{"compound": "H-covered 4H-SiC(000-1)", "system": "neutral As atom on Si's site, 0.98 nm² cell", "method": "r2SCAN+rVV10", "remark": "a state is metallic, and so sensitive to the k-mesh; a structure isn't fully relaxed", "mean length of the As atom's bonds to the host (in the second atomic layer) [Å]": 1.92}
{"compound": "biaxially strained (+1.5%) clean Si(001)-(2×1)", "system": "reaction As (adatom) + Si (top layer) → As (top layer) + Si (adatom) (incorporation of an adatom), in-plane supercell area 2.44 nm²", "method": "r2SCAN+rVV10", "mean length of the As atom's bonds to the host (as an adatom) [Å]": 2.40, "mean length of the As atom's bonds to the host (in the top layer) [Å]": 2.43}
{"compound": "biaxially strained (−3.0%) clean Ge(001)-(2×1)", "system": "neutral As atom on Ge's site, in-plane supercell area 1.20 nm²", "method": "r2SCAN+rVV10", "mean length of the As atom's bonds to the host (in the top atomic layer) [Å]": 2.50, "mean length of the As atom's bonds to the host (in the second atomic layer) [Å]": 2.48, "mean length of the As atom's bonds to the host (in the third atomic layer (between the dimer rows)) [Å]": 2.48, "mean length of the As atom's bonds to the host (in the third atomic layer (under a dimer row)) [Å]": 2.46, "mean length of the As atom's bonds to the host (in the fourth atomic layer (between the dimer rows)) [Å]": 2.49, "mean length of the As atom's bonds to the host (in the fourth atomic layer (under a dimer row)) [Å]": 2.45}